Simulation summary

Crystal & Case & Theory & Remark & Result \\
\hline
Cl at an interstitial site in a-In$_2$O$_3$ & at a site where it rests at charge -1 as a chloride ion, with Cl bonded to In at 2.56 Å, In at 2.97 Å, Fermi level at the conduction band minimum, against ½Cl2 & DFT (r2SCAN) & a learned potential made the glass; not checked against measurements; one site in one model & ΔE$_f$ (charge -1) -0.49 eV \\
clean InP(110) surface after uptake of 5.4 F atoms/nm² & 1.47 nm² cell & r2SCAN+rVV10 & a rebuilt layer, which a real surface needn't reach & initial-state mean Bader charge of the surface indium atoms that go on to bond 2 added F 0.90 e; mean Bader charge of surface In bonded to 2 added F, after modification 1.30 e; average initial length of the In–P back bonds left unbroken by the modification, for surface In atoms that bond to 2 added F 2.544 Å; mean bond distance from surface In carrying 2 added F to its back-bonded P neighbours, intact bonds, after modification 2.515 Å \\
alpha-Al$_2$O$_3$ & rhodium at an interstitial site, net spin 0 μB at charge +3 and 1 μB at charge +2, in a metastable form at charge +3 & DFT (r2SCAN) & such values missed their lab check & Franck–Condon relaxation energy in charge state +3 after a vertical transition from charge state +2 1.52 eV; mean number of phonons emitted (Huang–Rhys factor) on relaxing in charge state +3 from the charge +2 geometry 19; ħΩ (charge +3, +3/+2 configuration coordinate) 71 meV; Franck–Condon relaxation energy in charge state +2 after a vertical transition from charge state +3 1.61 eV; mean number of phonons emitted (Huang–Rhys factor) on relaxing in charge state +2 from the charge +3 geometry 21; ħΩ (charge +2, +3/+2 configuration coordinate) 69 meV \\
CH$_2$C(O)CHCHCHCHCH* dissociation into CH$_2$C(O)CHCHCH* and C$_2$H$_2$* on Mo(110) & - & rev-vdW-DF2 & this method missed its lab check & energy barrier for the surface reaction from the adsorbed initial state 0.78 eV \\
free pair of neutral rhodium and mercury atoms & lowest electronic state found, relative to the separate atoms & scalar-relativistic r2SCAN & not checked against measurements & V(r = 0.9 Å) 454.5 eV; V(r = 1 Å) 284.9 eV; V(r = 1.1 Å) 183.6 eV; V(r = 1.2 Å) 119.6 eV; V(r = 1.3 Å) 78.33 eV; V(r = 1.4 Å) 51.17 eV \\
substitutional Nb on the Zr site in freestanding 1T-ZrSe$_2$ monolayer & - & dielectric-dependent range-separated hybrid r2SCAN & such values missed their lab check & charge-state transition level (+1/0) referenced to the VBM 0.82 eV; charge-state transition level (+1/0) under the CBM 1.00 eV; CTL (+1/0) w.r.t. vacuum -5.68 eV; charge-state transition level (0/-1) referenced to the VBM 1.25 eV; charge-state transition level (0/-1) under the CBM 0.57 eV; CTL (0/-1) w.r.t. vacuum -5.25 eV \\
bare amorphous InGaZnO$_4$ substrate & Si atom (bonded to H and 3 C) of intact adsorbed SiHMe3, coverage 0.86 per nm² & PBEsol ΔSCF on r2SCAN+rVV10 geometries & not checked against measurements; one small patch, and a learned potential made the glass; at best metastable, as a reacted form is lower & core-level Si 2p3/2 binding-energy shift (relative to Si bonded to H and 3 C in gaseous SiHMe3) 0.53 eV \\
an adlayer of dmap on Ni/Si-terminated NiSi(111) & 1.16 nm² cell, dmap: 1-dimethylamino-2-propoxide & rev-vdW-DF2 & not checked against measurements; may be far too high, as forms that rebuild the surface were set aside & ⟨ΔE$_f$⟩ per adsorbate at 5.2 nm⁻² vs. CH$_4$(g), H$_2$O(g), NH$_3$(g), H$_2$(g) 4.83 eV \\
alpha-quartz SiO$_2$ & zinc at an interstitial site & r2SCAN with HSE06 band edges & a lower state may be missing; an unsure finite-size correction; a charge may not be stable; such peaks were too low in GaN & free-to-bound emission peak (radiative hole capture, initial q = +1) 2.55 eV \\
a-SiN:H with 20 at.% H (Si$_{44}$N$_{62}$H$_{26}$ model) & reaction Si-N + CH3OH → Si-OCH3 + H-N of one molecule with one Si-N bond, at one 1.76 Å bond picked as typical, with the attacked Si bonded to 4 N, and the leaving N to 3 Si at angles of 120° and 122° to the bond & PBE0-D3(BJ) on r2SCAN+rVV10 geometries & the glass is a bond-switching model; the attacked bond doesn't fully break & theoretical product-state energy gap of the cell at the Gamma point 5.94 eV \\
the aqueous conversion of [VO2(C2H4NO2)(H2O)] (distorted trigonal bipyramidal, singlet, ligand bound by 1 amine N and 1 carboxyl O) to [VO2(C2H4NO2)(H2O)2] (octahedral, singlet, ligand bound by 1 amine N and 1 carboxyl O) & balanced by liquid water; ligand, in any protonation state: glycinate & LC-ωPBE-D3(BJ)/SMD//B3LYP-D4 with no outer waters & not checked against measurements & standard Gibbs energy difference (products − reactants) at 25 °C 18.0 kJ mol⁻¹ \\
bare Rh(111) & Si atom (bonded to 4 C) of intact adsorbed SiMe4, coverage 1.01 per nm² & r2SCAN on r2SCAN+rVV10 geometries & - & net Bader charge of the silicon atom in the ground state 2.79 e \\
Mn substituting for Al at the (211) twin boundary in θ-CuAl2 & 1.36 solute atoms per nm² & DFT (PBEsol) & not checked against measurements; may include another fault beside the boundary & E$_{seg}$ at the most stable site vs. the same site type in bulk CuAl$_2$ (negative if bound) -0.47 eV \\
reaction CH$_3$NCH$_2$(a) → CH$_2$NCH$_2$(a) + H(a) on δ-Ni$_2$Si(100), Ni termination, b < a < c axis convention & - & RPBE//rev-vdW-DF2 & - & energy barrier for the surface reaction from the adsorbed initial state 0.94 eV; saddle-point energy with respect to the gaseous reactant 0.12 eV \\
p(2×2) asymmetric-dimer reconstruction of clean Ge(100) & surface Ge atom (bonded to 3 Ge, and to Cl of the adsorbate; 0.6 Å below the adsorbate-free surface's top heavy atom) beside intact adsorbed HfCl4, coverage 0.78 per nm² & r2SCAN on r2SCAN+rVV10 geometries & - & net Bader charge of the germanium atom in the ground state 0.21 e; Bader atomic charge q(Ge) in the core-hole final state, hole charge counted -0.02 e \\
In/Cu(111) (single adatom) & - & RPBE & the same calculation in r2SCAN+rVV10 missed its lab check on metal adatoms & ΔE$_{ads}$ from the free atom (negative = exothermic) -2.170 eV \\
interstitial O in non-crystalline In-Ga oxide of metal ratio In:Ga = 1:5 & at a site where it rests at charge 0 as a peroxide ion, with O bonded to Ga at 1.94 Å, Ga at 1.95 Å, and O bonded to Ga at 1.94 Å & DFT (r2SCAN) & a learned potential made the glass; not checked against measurements, and a related check on crystals missed; one site in one model; includes a lasting rearrangement of the glass & charge-state transition level (0/-2) referenced to the VBM 0.59 eV \\
rebonded SB steps on clean Si(001)-(2×1) & reaction C2H4(g) → C2H4* (addition to dangling bonds; one C atom bonds to each site) at the two atoms of the upper terrace's last dimer (bare Si and bare Si), 4.73 nm² cell & r2SCAN+rVV10 & this method missed its lab check on barriers; no saddle was found; the barrier from the intact adsorbed state is unknown; the steps were kept buckled, though a level form with spins is lower in some methods & reaction barrier referenced to the starting point of the path 0.00 eV \\
aqueous conversion of [NbO(C2O4)(OH)(H2O)2] (distorted octahedral, singlet, ligand bound by 2 carboxyl O) to [NbO(C2HO4)(OH)2(H2O)2] (octahedral, singlet, ligand bound by 1 carboxyl O, protonated at carboxyl O) & balanced by liquid water; ligand, in any protonation state: oxalate & ωB97M-V/SMD//B3LYP-D4 with no outer waters & not checked against measurements & standard Gibbs energy difference (products − reactants) at 25 °C 18.1 kJ mol⁻¹ \\
amorphous InGaZnO_x (In/Ga/Zn molar ratio 2/1/1) & Ga atom (bonded to 4 O; 3.53 Å from the defect) at interstitial H (charge +1; as a hydroxyl; nearest metals Zn at 2.2 Å, Ga at 2.4 Å, Zn at 2.4 Å, In at 2.6 Å and In at 2.8 Å) & LAK on r2SCAN geometries & such values missed their lab check; a learned potential made the glass & C_Q (e²qQ/h) of ⁷¹Ga 20.8 MHz \\
β-ZrF$_4$(100) with one additional formula unit of ZrF$_4$ & reaction Zr* + 4 F* + HNMe2(g) → ZrF3(NMe2)(g) + HF(g) at the added Zr atom (originally bonded to 6 F), 1.54 nm² cell & RPBE//r2SCAN+rVV10 & r2SCAN+rVV10 missed its lab check on which materials etch & net reaction energy per atom removed 0.99 eV \\
an interstitial N2 molecule in amorphous In-Ga-Zn oxide (In:Ga:Zn = 2:2:1) & Fermi level at the conduction band minimum, against N2 gas & HSE06 (relaxed in HSE06) & a learned potential made the glass; not checked against measurements; without dispersion & standard deviation of the formation energy across sites adjacent to voids in charge state 0 0.54 eV \\
clean Ru(0001) surface & reaction Hf(OtBu)4 → Hf(OtBu)3* + OtBu* (Hf(OtBu)4 = tetrakis(tert-butoxo)hafnium) at a full inhibitor layer of pyridine (bound by pyridine → pyridine*; 2.5 per nm²), 1.57 nm² cell, gas at 10 Pa & transition-state theory on rev-vdW-DF2//r2SCAN+rVV10 & not checked against measurements; the inhibitors move aside, over an unknown barrier; with estimated vibrations & log10 of the rate constant from the adsorbed state in s⁻¹ at 250 °C -8.7 \\
attack of H$_3$PO$_4$(aq) that breaks the Si–N bond of Si(OH)$_3$-NH$_2$ (a cluster representing silicon nitride) & 2 further explicit waters, etchant at 1 mol/L, associative path & LC-ωPBE-D3(BJ)/SMD//B3LYP-D4 & this method missed its lab check; the change with temperature is unreliable; ωB97M-V's Si-N barriers are far below those from measured etch rates & log10(k$_{Eyring}$/s⁻¹) per bond at 80 °C with 1 mol/L etchant 8.2; log10(k$_{Eyring}$/s⁻¹) per bond at 160 °C with 1 mol/L etchant 9.2 \\